Computed values

HSE06 gives Ca3Al3TaSi2O14 in No. 150 an electronic permittivity of 2.98, a refractive index of 1.73, a birefringence of 0.034, a reflectance below the gap of 0.071 and an electronic polarisability of 26.0 Å³ per formula unit.

HSE06+SOC predicts that mobile holes (h⁺) in LaBN2 in No. 2 has a Seebeck coefficient at 300 K (doping 1e+18 per cm³) of 632 μV/K, a Seebeck coefficient at 300 K (doping 1e+19 per cm³) of 434 μV/K, a Seebeck coefficient at 300 K (doping 1e+20 per cm³) of 246 μV/K and a Seebeck coefficient at 300 K (doping 1e+21 per cm³) of 97 μV/K.

r2SCAN gives the O 1s photoelectron line of HfZrO4 in No. 115 (reference: IrO2, in space group 136) a binding energy from the valence band top of 527.69 eV, a binding energy shift of -2.31 eV, an initial state part of the shift of -3.86 eV and a screening part of the shift of 1.55 eV.

r2SCAN gives Mg2ZnO3 in No. 9 a mean on site force constant (Mg) of 221 N/m, a mean on site force constant (Zn) of 175 N/m and a mean on site force constant (O) of 211 N/m.

r2SCAN gives Ba2ZnMoO6 in Fm-3m (at 600 K) a frequency below which heat is carried in 100 nm grains (50%) of 85 cm-1 and a frequency below which heat is carried in 100 nm grains (90%) of 375 cm-1.

r2SCAN+rVV10 gives K2SnAs2S6 in No. 147 a highest phonon frequency of 405 cm-1, a highest longitudinal phonon frequency at gamma of 405 cm-1, a mean phonon frequency of 186 cm-1, a Debye temperature of the mean phonon frequency of 357 K, a widest phonon gap of 59 cm-1 and a zero point energy of 34.6 meV/atom.

Measurements on La(Mg0.5Ti0.5)O3 (alloy, P21/c) find a static permittivity of 27 (ceramic, at microwave frequency, sol-gel derived). r2SCAN gives La2MgTiO6 in No. 148 (remark: has imaginary modes) a static dielectric constant of 45.0.

r2SCAN gives Cu2InAlS4 in No. 121 (T/K = 300) a frequency below which heat is carried in 100 nm grains (50%) of 49 cm-1 and a frequency below which heat is carried in 100 nm grains (90%) of 91 cm-1.

r2SCAN gives CdGa4As4Se in No. 160 a volume of 23.8 Å³/atom.

PBEsol+U gives SrV3(BO3)4 in No. 1 an electronic permittivity of 8.09, an ionic permittivity of 9.79, a refractive index of 2.84, a birefringence of 0.840, a reflectance below the gap of 0.230 and an electronic polarisability of 33.8 Å³ per formula unit.

r2SCAN+rVV10 predicts that Mg2Ga2S5 in P-3m1 (at 300 K) has a median speed (heat carriers along the worst direction) of 1.6 km/s and a median lifetime (heat carriers along the worst direction) of 44 ps.

r2SCAN+SOC gives electron transport in Zn3Mo2O9 in No. 11 (remark: The electrons are so heavy that they may hop rather than move in bands, which the calculation assumes) a Seebeck coefficient at 300 K (doping 1e+18 per cm³) of -676 μV/K, a Seebeck coefficient at 300 K (doping 1e+19 per cm³) of -478 μV/K, a Seebeck coefficient at 300 K (doping 1e+20 per cm³) of -283 μV/K and a Seebeck coefficient at 300 K (doping 1e+21 per cm³) of -111 μV/K.

r2SCAN gives Al2AsP in No. 115 (T/K = 600) a lattice thermal conductivity (a) of 29 W/(m K), a lattice thermal conductivity (b) of 29 W/(m K) and a lattice thermal conductivity (c) of 23 W/(m K).

r2SCAN predicts that YBiO2S in No. 156 (remark: signs depend on the cell's orientation) has a piezoelectric strain coefficient (d15) of -15.2 pC/N, a piezoelectric strain coefficient (d22) of 3.4 pC/N, a piezoelectric strain coefficient (d31) of -4.5 pC/N and a piezoelectric strain coefficient (d33) of 3.7 pC/N.

r2SCAN predicts that LaYS2F2 in No. 99 (remark: signs depend on the cell's orientation) has a Pockels coefficient (r33) of -0.71 pm/V, a Pockels coefficient (r51) of 0.13 pm/V and a Pockels coefficient (r13) of 0.06 pm/V.

r2SCAN predicts that BaAgB9O15 in R3c has a mean phonon frequency (Ag) of 78 cm-1, a mean phonon frequency (Ba) of 83 cm-1, a mean phonon frequency (B) of 910 cm-1 and a mean phonon frequency (O) of 577 cm-1.